Calculated properties

Calculations on ZnMg2O3 in P3m1 with r²SCAN yield a hole mass (harmonic mean over directions) of 1.097 m_e.

Calculations on Ge2Bi2Te5 in R3m (+2.25% (0001) biaxial strain) with rSCAN yield a hole mass (harmonic mean over directions) of 0.392 m_e.

Calculations on YScIn2N4 in Cm (+3% shear strain between [001] and [010]) with vdW-DF-cx (remark: doubtful) yield a hole mass (harmonic mean over directions) of 0.564 m_e.

With GGA-PBE, we obtain for Zr2SrBaO6 in Pmm2 (remark: doubtful) a hole mass (harmonic mean over directions) of 1.352 m_e.

With rev-vdW-DF2, we obtain for HgSWO6 in P-421m a hole mass (harmonic mean over directions) of 3.173 m_e.

Calculations on HfZr3O8 in P-4m2 (-0.8% biaxial strain in the (001) plane) with GGA-PBE yield a hole mass (harmonic mean over directions) of 1.255 m_e, an energy relative to the unstrained cell of 2.647 meV/atom and a mean in-plane stress, positive in tension of -4.436 GPa.

Calculations on Sr3O2Se in P-3m1 with PBEsol+D3(BJ) yield a hole mass (harmonic mean over directions) of 0.554 m_e.

With DFT-LDA, we obtain for GaAlIn2O6 in R3 a hole mass (harmonic mean over directions) of 1.732 m_e.

With GGA-PBEsol, we obtain for NbGaPb2O6 in P4/mmm a hole mass (harmonic mean over directions) of 0.465 m_e.

With r²SCAN, we obtain for SnGe2SiO8 in C2/m (+0.5% (001) biaxial strain) a hole mass (harmonic mean over directions) of 1.395 m_e, an energy relative to the unstrained cell of 0.531 meV/atom and a mean in-plane stress, positive in tension of 2.159 GPa.

Calculations on VNbO5 in Cm (shear strain of +2.25% between the [010] and [100] directions) with r²SCAN (remark: doubtful) yield a hole mass (harmonic mean over directions) of 2.028 m_e.

With PW91, we obtain for LaSb5O12 in R-3m (remark: doubtful) a hole mass (harmonic mean over directions) of 1.944 m_e.

With GGA-PBE, we obtain for Ti2CaBaO6 in P4mm (remark: doubtful) a hole mass (harmonic mean over directions) of 1.633 m_e.

Calculations on alpha-silicon nitride with GGA-PBE (remark: doubtful) yield a hole mass (harmonic mean over directions) of 1.397 m_e.

Calculations on a nanosheet of germanium phosphide (strained +1% along both in-plane axes) with r²SCAN yield a hole mass (harmonic mean over directions) of 2.338 m_e, an energy relative to the unstrained cell of 1.858 meV/atom and a mean in-plane stress, positive in tension of 1.043 N/m.

With PBEsol+D3, we obtain for SnSiO4 in P2 a hole mass (harmonic mean over directions) of 4.481 m_e.